CdHgMgSeTe2 in P1
functional: PBEsol0
calculated band gap: 2.1 eV

C3Si5 in I-42m, -1.5% uniaxial strain along [001]
functional: LDA
calculated band gap: 0.2 eV

Pb2Sn2Te2SSe in Cm
functional: HSE06
calculated band gap: 0.7 eV

CaClNSr in R3m
functional: HSE06
calculated band gap: 3.2 eV

Bi2CdSr2 in Cmc21
functional: HSE06
calculated band gap: 0.5 eV

WMo2C3 in Cm
functional: HSE12
calculated band gap: 0.0 eV

BiCd3I3 in Pm
functional: r2SCAN
calculated band gap: 0.5 eV

Cd2GeSiAs4 in I-4, at 3 GPa
functional: HSE06
calculated band gap: 1.2 eV

Ti2HfRh3 in P4/mmm
functional: PBEsol
calculated band gap: 0.0 eV

CdSe2Sn in P4/mmm
functional: HSEsol
calculated band gap: 0.0 eV

Cu2MgSe4Sn in I-4
functional: B3LYP
calculated band gap: 1.3 eV

CuRu4Ti3 in Pmmm, on the lattice of Ti3Ru4Al
functional: HSE06
calculated band gap: 0.0 eV